Calculated properties

1. Mg2ZnCdO4 (I-4): MACE-MPA-0 (machine-learned potential) cell volume per atom 13 Å3/atom